Crystal  Theory  Remark  Cahill-Pohl minimum thermal conductivity at 300 K [W/(m K)]  Cahill-Pohl minimum thermal conductivity at high temperature [W/(m K)]  Longitudinal speed of sound [km/s]  Transverse speed of sound [km/s]
amorphous Zr–La–O–N (26.1 at.% Zr, 11.2 at.% La, 50.2 at.% O and 12.5 at.% N)  r2SCAN+rVV10  a learned potential made the glass  0.93  1.0  5.42  2.78
amorphous Si93N7 at 2.264 g/cm³  r2SCAN+rVV10  a learned potential made the glass  1.0  1.3  7.69  4.54
amorphous As24Sb7Se69  r2SCAN+rVV10  a learned potential made the glass; its conductivities tend to be high  0.25  0.25  2.12  1.13
amorphous GaGeSe (atomic ratio Ga:Ge:Se = 16:45:39)  r2SCAN+rVV10  a learned potential made the glass; its conductivities tend to be high  0.47  0.49  3.50  1.99
amorphous GeAsSbTe (atomic ratio Ge:As:Sb:Te = 7:7:23:63)  r2SCAN+rVV10  a learned potential made the glass; its conductivities tend to be high  0.24  0.25  2.27  1.20
amorphous Sb27Si19Se54  r2SCAN+rVV10  a learned potential made the glass; its conductivities tend to be high  0.25  0.25  2.20  1.18
amorphous Zr–La–O (20.8 at.% Zr, 15.1 at.% La and 64.2 at.% O)  r2SCAN+rVV10  a learned potential made the glass  0.87  0.97  5.12  2.62
amorphous GeTeSe (atomic ratio Ge:Te:Se = 6:37:57)  r2SCAN+rVV10  a learned potential made the glass; its conductivities tend to be high  0.24  0.25  2.15  1.17
amorphous Al39Si31Hf21Zr9 oxynitride with 50% N  r2SCAN+rVV10  a learned potential made the glass  1.2  1.5  6.72  3.67
amorphous Ti88Si12 oxide  r2SCAN+rVV10  a learned potential made the glass  1.2  1.4  6.22  3.43
amorphous GeAsSbTe (atomic ratio Ge:As:Sb:Te = 33:30:6:31)  r2SCAN+rVV10  a learned potential made the glass; its conductivities tend to be high  0.35  0.35  2.81  1.58
amorphous Zn–In–Si–Ga–O (19.6 at.% Zn, 11.1 at.% In, 6.4 at.% Si, 5.5 at.% Ga and 57.4 at.% O)  r2SCAN+rVV10  a learned potential made the glass  0.95  1.1  5.14  2.57